1. wurtzite GaN (space group P63mc), Sc on Ga's site next to a vacancy of N, charge +2, spin 1/2, about Cs symmetry, nucleus: Ga with 3 N at 1.88 to 1.90 Å, 3.34 Å from the atom with the most spin, mean of 2 alike: PBEsol on HSE06 geometries ⁶⁹Ga quadrupole coupling constant 79.0 MHz, Voronoi spin population of the atom 0.146 electrons
2. the aqueous cleavage of the Ge-N bond of GeF3-NH2 (a cluster model of the oxidised surface of a nitride of Ge) by water, 3 further explicit waters, in pure water, associative path: ωB97M-V/C-PCM//B3LYP-D4 (remark: this method missed its lab check; no saddle was found, so a constrained structure stands in for it) G(TS1) − G(separated reactants) for Ge–O formation at 25 °C 28.4 kJ/mol
3. La/W co-substituted Pca2₁ HfO2 (La on 6.25% of cation sites, W on 3.12% of cation sites), zero stress, single Hf29La2WO64 SQS, single domain, axis 1 ∥ long axis, axis 3 ∥ P (fluorite reference): LDA (remark: not checked against measurements) elastic constant C11 385 GPa, elastic constant C22 397 GPa, elastic constant C33 375 GPa, elastic constant C23 140 GPa, elastic constant C13 127 GPa, elastic constant C12 161 GPa
4. amorphous In-Ga mixed oxide with a molar In-to-Ga ratio of 2:1, In atom (bonded to 5 O; to 6 O without the defect; 2.75 Å from the defect) at interstitial H (charge -1; as a hydroxyl; nearest metals Ga at 2.4 Å, In at 2.5 Å, In at 2.7 Å, In at 2.7 Å and In at 2.8 Å): r2SCAN (remark: such values missed their lab check, which had only other elements; a learned potential made the glass; metals trap two of the electrons, and in HSE06 such forms are almost never as stable as charge +1) ¹¹⁵In nuclear quadrupole coupling constant (C_Q) 191 MHz, quadrupole asymmetry parameter η 0.48
5. fluorinated anatase TiO2(001), with 4.7 terminal F per nm², after adsorbing 1.6 HF per nm², removal of one surface atom as TiF4(g), 1.28 nm² cell: r2SCAN+rVV10 (remark: not checked against measurements; a rebuilt layer, which a real surface needn't reach; an upper bound) ΔE_rem (minimum over sites found, any ligands supplied by the surface) 3.45 eV
6. amorphous phase of In-Ga-Zn-O with 1:1:2 cation stoichiometry, Ga atom (bonded to 4 O; 3.75 Å from the defect) at an O vacancy holding one H (charge +1; as H on metal; the missing O was bonded to 2 Ga and 1 Zn; nearest metals Ga at 1.7 Å, Zn at 2.1 Å, Ga at 2.4 Å, Zn at 3.5 Å and Zn at 3.6 Å): r2SCAN (remark: not checked against measurements; a learned potential made the glass; without the cell's charged background, about 0.2 eV higher per unit of positive charge; with the core hole its sign may differ) initial-state gallium 1s core-electron binding energy minus its mean value in the film without defects 0.27 eV, initial-state contribution to the Ga 1s binding energy shift, referenced to the same atom with no defect present -0.02 eV
7. Ge, N on a lattice site paired with C on a lattice site, lowest-energy configuration for each charge state: DD-r2SCAN relaxation volume ΔV_rel of the 0 charge state -35.7 Å^3, slope of the defect formation energy versus biaxial strain in the (001) plane (tensile positive) for charge state 0 214 meV/%, rate of change of the formation energy with uniaxial-stress tensile strain along [110], q = 0, lowest value over orientations 20 meV/%, strain derivative of the defect formation energy for uniaxial stress along [110] (tensile strain positive), charge state 0, maximum over defect orientations 189 meV/%
8. AlIr (space group Pm-3m), Pt diffusion by exchange with a vacancy, substituting for Al, as a complex with a vacant Al site: optB86b-vdW on r2SCAN geometries (remark: not checked against measurements; an upper bound; activation energies built on it missed their lab check) 3D migration barrier 2.45 eV, E_saddle,max (solute hops) − E_min (solute–vacancy pair) 1.22 eV
9. amorphous phase of In-Ga-Zn-O with 1:3:2 cation stoichiometry, O atom (of a hydroxyl; neighbours Ga at 1.96 Å (which has 3 O), Zn at 2.01 Å (5 O), Zn at 2.20 Å (4 O); H at 1.000 Å; 1.0 Å from the defect) at an O vacancy holding two H (charge +2; as one H on metal and a hydroxyl; the missing O was bonded to 2 Ga and 2 Zn; nearest metals Zn at 1.5 Å, Ga at 1.9 Å, Zn at 2.2 Å, Ga at 2.3 Å and Ga at 3.3 Å): LAK ΔSCF on r2SCAN geometries (remark: a learned potential made the glass; without the cell's charged background, about 0.2 eV higher per unit of positive charge) O 1s core-level shift (CLS) from the mean O binding energy in the pristine film 1.76 eV
10. RhAl (space group Pm-3m), Ar trapped at a vacancy of Al, Ar next to 8 Rh and 6 Al, including the vacancy's formation, Ar taken from Ar gas, removed Al referred to the pure element: RPBE on rescaled r2SCAN geometries (remark: not checked against measurements) solution energy E_sol excluding zero-point energy 8.05 eV, E_sol incl. r2SCAN ZPE 8.10 eV
11. bare β-Ga2O3(010), ordered monolayer of the carboxylic acid C13H26O2 (R-COOH → RCOO* + H*, R = dodecyl, H* on a surface anion), 1.46 molecules per nm², 1 per cell: rev-vdW-DF2 number of gauche defects in the chains 0 per cell, mean count of surface attachment bonds 2 per molecule, mean bond length between adsorbate O and surface Ga 1.94 Å
12. AlSb (space group F-43m), Sb PKA, individual trajectory, 144-atom cell, T = 0 K, struck atom bound to 4 Al atoms and given 13.1 eV of kinetic energy, directed about 3° from [111] and 68° from the direction of a bonding partner, Al atom 4.6 Å forward along the recoil axis at a lateral offset of 2.3 Å: HSE06 on r2SCAN geometries (remark: not checked against measurements) maximum potential energy along the trajectory relative to the perfect crystal 11.75 eV
13. Si3N4 on polar-face GaN, Si atom (bonded to 4 N at 1.72 to 1.82 Å; 3.0 Å from the defect's centre; 4.1 Å into the amorphous Si3N4 from the interface at the Ga face (0001) of GaN) at an N vacancy (charge +3; 5.1 Å into the amorphous Si3N4 from the interface at the Ga face (0001) of GaN) in a stack: HSE06 ΔSCF (remark: atoms' shifts narrowly missed their lab check; one small model of the interface; includes a wider rearrangement of the stack; a lower structure may be missing; the frozen core made Si's shifts 12% too large in test molecules) ΔEB(Si 2p) referenced to the average line position inside the a-Si3N4 layer without the defect 1.34 eV
14. GaAs, Pt interstitial defect, charge +1, spin 1/2, about C1 symmetry, nucleus: As with 4 Ga at 2.46 to 2.54 Å and 1 Pt at 2.62 Å, 4.28 Å from the atom with the most spin: PBEsol on HSE06 geometries (remark: the isotropic part lacks core polarization; in a test radical the isotropic part was over 25% off the all-electron value) isotropic hyperfine coupling to arsenic-75 -0.11 MHz, axial component T of the As-75 hyperfine tensor (A∥ = a_iso + 2T) 16.3 MHz
15. the reaction Al(MeCp)(CH3)2* → Al(MeCp)(CH3)* + CH3* on Al-terminated D023-ZrAl3(110): harmonic transition-state theory on rev-vdW-DF2 (remark: this method missed its lab check on barriers; no saddle was found on the path) 200 °C forward rate constant, log10(k/s⁻¹) 13.0, 300 °C forward rate constant, log10(k/s⁻¹) 13.0, 400 °C forward rate constant, log10(k/s⁻¹) 13.1, log10 kb (s⁻¹ per site, unit coverages) at 300 °C 10.8, reactive sticking coefficient at 300 °C (log10) 0.0
16. one indium atom incorporated substitutionally on the tantalum sublattice 0.9 Å beneath the epsilon-TaN(10-11) surface terminated by nitrogen, In shifts off the site during geometry optimization: r2SCAN+rVV10 on rescaled rev-vdW-DF2 geometries (remark: the same calculation in rev-vdW-DF2 missed its lab check on pure metals; a host atom moved far off its site) energy change on replacing one tantalum atom with indium drawn from gaseous InH3 less 3/2 H2, the removed atom going to solid tantalum 0.10 eV, E_seg (vs. equivalent site 3.3 Å deep, negative when this site is preferred) -2.33 eV
17. Si, Na interstitial defect paired with Au on a lattice site, charge -1, spin 1/2, about C1 symmetry, nucleus: Si with 3 Si at 2.34 to 2.42 Å, 1 Au at 2.50 Å and 1 Na at 2.77 Å, with the most spin: r2SCAN on HSE06 geometries Voronoi spin population of the atom 0.262 electrons
18. cluster of 6 Nb atoms on the clean Ti termination of TiN(111), before reaction with the surface: r2SCAN+rVV10 (remark: this method missed its lab check; a larger cell may hold a lower, longer shape; the slab's magnetism may be an artefact) E_upright/heaped − E_flat 0.26 eV
19. hydrolysis of the Si–N bond in the silicon nitride cluster model Si(NH2)2(OH)-NHSiH3 by water in aqueous solution, in water alone, 1 additional explicit solvent water, associative mechanism: LC-ωPBE-D3(BJ)/SMD//B3LYP-D4 (remark: this method missed its lab check; ωB97M-V's Si-N barriers are far below those from measured etch rates) activation free energy at 25 °C (largest rise from the reactants or any earlier minimum) 70.8 kJ/mol, log10 of the reaction rate per bond in 1/s from the Eyring equation for pure water at 25 °C 0.4
20. amorphous Ga-Zn oxide (Ga:Zn = 2:1), Ga atom (neighbours O at 1.78, 1.85 and 1.86 Å; H at 1.57 Å; nearest metal Zn at 2.83 Å; 1.57 Å from the defect) at an O vacancy holding two H (charge 0; as two H on metals; the missing O was bonded to 2 Ga and 1 Zn; nearest metals Ga at 1.7 Å, Zn at 1.8 Å, Ga at 2.1 Å, Ga at 3.0 Å and Ga at 3.3 Å): LAK on r2SCAN geometries (remark: such values missed their lab check; a learned potential made the glass) C_Q(⁷¹Ga) 15.2 MHz, quadrupole asymmetry parameter η 0.77
21. amorphous In-Ga oxide (In:Ga = 1:1), O atom (bonded to 3 In at 2.07 to 2.29 Å), defect-free, quenched sample 5: HSE06 on r2SCAN geometries (remark: such values missed their lab check; a learned potential made the glass) ¹⁷O C_Q 4.02 MHz
22. monoclinic HfO2, Si substituting for Hf paired with Lu substituting for Hf, charge 0, spin 1/2, about C1 symmetry, nucleus: Si with 5 O at 1.67 to 1.84 Å, part of the defect, 2.95 Å from the atom with the most spin: HSE06 (remark: a lower, rearranged state exists; the isotropic part lacks core polarization) ²⁹Si A-tensor principal component of least magnitude 17.8 MHz, intermediate-magnitude principal value of the ²⁹Si hyperfine tensor 18.7 MHz, ²⁹Si principal hyperfine coupling constant of largest magnitude 19.2 MHz
23. gaseous InFBr, name: bromofluoroindium: G0W0@ωB97X-D3(BJ)//ωB97X-D3(BJ) (remark: not checked against measurements) EB of occupied level 7 (numbered from the HOMO, degenerate levels grouped) 14.6 eV, EB of occupied level 8 (numbered from the HOMO, degenerate levels grouped) 15.2 eV, EB of occupied level 9 (numbered from the HOMO, degenerate levels grouped) 23.7 eV, EB of occupied level 10 (numbered from the HOMO, degenerate levels grouped) 24.2 eV, EB of occupied level 11 (numbered from the HOMO, degenerate levels grouped) 25.7 eV, EB of occupied level 12 (numbered from the HOMO, degenerate levels grouped) 25.9 eV
24. amorphous phase of In-Ga-Zn-O with 1:4:1 cation stoichiometry, O atom (bonded to 2 In and 1 Ga at 1.84 to 2.21 Å), melt-quench model no. 6, without defects: r2SCAN (remark: such values missed their lab check; a learned potential made the glass) ¹⁷O C_Q 4.75 MHz, quadrupole asymmetry parameter η 0.74